DFT results

- Ba3HfTi2O9 [Pmm2]: PBE V/N 14 Å3/atom
- MgFeF4 [Cmmm]: PET-OMat-S (machine-learned potential) V/N 12 Å3/atom
- TaNbN2 [P-6], (0001) biaxial strain, ε = -0.8%: PET-OMat-S (machine-learned potential) V/N 12 Å3/atom
- CoNi3Si8 [Pmmm], (001) biaxial strain, ε = +2%: PBE V/N 14 Å3/atom